Calculations on triclinic C26H24CoN10O4S4 in P-1, no. 2 with r2SCAN+rVV10 yield a magnetization of 0.049 T.
Calculations on CaPu2B10O19 in C2 with r2SCAN+U yield a magnetization of 0.36 T.
Calculations on rhombohedral Y8PtAs3Se4 in R-3m, no. 166 with r2SCAN yield a magnetization of 0.021 T and a spin polarization ratio at the Fermi level of 10 %.
Calculations on LuCoI in P-3m1 with r2SCAN+rVV10 yield a magnetization of 0.17 T and a spin polarization ratio at the Fermi level of -18 %.
Calculations on triclinic MnNb3(PO4)6 in P1, no. 1 with r2SCAN+U yield a magnetization of 0.098 T.
With r2SCAN, we obtain for tetragonal MnFePt2 in P4/mmm, no. 123 a magnetization of 0.75 T and a spin polarization ratio at the Fermi level of -60 %.
Calculations on monoclinic TlNi3O6 in C2/m, no. 12 with r2SCAN+U yield a magnetization of 0.30 T.
With r2SCAN, we obtain for triclinic Gd3AlCrS7 in P1, no. 1 a magnetization of 0.32 T.
With r2SCAN, we obtain for monoclinic Ag4ZnF7 in C2/m, no. 12 a magnetization of 0.072 T and a spin polarization ratio at the Fermi level of -81 %.
Calculations on monoclinic Al2PuCl8 in C2/c, no. 15 with r2SCAN+rVV10 yield a magnetization of 0.23 T.
Calculations on rhombohedral ScHf2Co9 in R-3m, no. 166 with r2SCAN yield a magnetization of 0.86 T and a spin polarization ratio at the Fermi level of -53 %.
With r2SCAN+rVV10, we obtain for hexagonal K3RaI4 in P63/mmc, no. 194 a magnetization of 0.033 T and a spin polarization ratio at the Fermi level of 22 %.
Calculations on Y2CuGe2 in C2/m with r2SCAN yield a magnetization of 0.072 T and a spin polarization ratio at the Fermi level of -38 %.
Calculations on hexagonal Hf4CuC2S in P-6m2, no. 187 with r2SCAN yield a magnetization of 0.064 T and a spin polarization ratio at the Fermi level of 2 %.
Calculations on monoclinic Ca2CuSi in P21/m, no. 11 with r2SCAN yield a magnetization of 0.038 T and a spin polarization ratio at the Fermi level of 5 %.
With r2SCAN+U+rVV10, we obtain for orthorhombic Fr3FeBr5 in Ibam, no. 72 a magnetization of 0.13 T.
With r2SCAN, we obtain for orthorhombic BaLa3Ru in Amm2, no. 38 a magnetization of 0.029 T and a spin polarization ratio at the Fermi level of 0.0 %.
With r2SCAN, we obtain for V6GaAs in Pm-3 a magnetization of 0.12 T and a spin polarization ratio at the Fermi level of -39 %.
Calculations on cubic V2Si2O7 in Fd-3m, no. 227 with r2SCAN+U yield a magnetization of 0.49 T.
Calculations on monoclinic ThV2O6 in C2/m, no. 12 with r2SCAN+U yield a magnetization of 0.21 T.
With r2SCAN, we obtain for Cs2PaU3O12 in R-3m a magnetization of 0.033 T and a spin polarization ratio at the Fermi level of 100 %.
Calculations on Fe8As in I4/mmm with r2SCAN yield a magnetization of 2.28 T and a spin polarization ratio at the Fermi level of -49 %.
Calculations on monoclinic C10H8CuN10 in P21/c, no. 14 with r2SCAN+rVV10 yield a magnetization of 0.037 T.
Calculations on tetragonal NiIr5Ga4 in P4/mmm, no. 123 with r2SCAN yield a magnetization of 0.14 T and a spin polarization ratio at the Fermi level of -41 %.
Calculations on orthorhombic Hf6FeCo5 in Immm, no. 71 with r2SCAN yield a magnetization of 0.31 T and a spin polarization ratio at the Fermi level of 65 %.
Calculations on rhombohedral NiMn3Cr8S16 in R3m, no. 160 with r2SCAN yield a magnetization of 0.62 T.
With r2SCAN, we obtain for Na2CrTi2S6 in C2/m a magnetization of 0.22 T.
Calculations on tetragonal Cu2MnAlSe4 in I-42m, no. 121 with r2SCAN yield a magnetization of 0.26 T and a spin polarization ratio at the Fermi level of 100 %.
Calculations on orthorhombic Rb3CuCl5 in Ibam, no. 72 with r2SCAN+rVV10 yield a magnetization of 0.044 T.
With r2SCAN+rVV10, we obtain for monoclinic Ga2UBr8 in C2/m, no. 12 a magnetization of 0.063 T.
With r2SCAN, we obtain for V6MnGa in Pm-3 a magnetization of 0.016 T and a spin polarization ratio at the Fermi level of 2 %.
Calculations on monoclinic Cs2Ni2PuS4 in C2/m, no. 12 with r2SCAN yield a magnetization of 0.10 T and a spin polarization ratio at the Fermi level of 100 %.